Formula & Space group & Theory & ΔE$_f$ [eV per atom] \\
\hline
TiV2B6 & R-3m & DFT (LDA) & -0.9 \\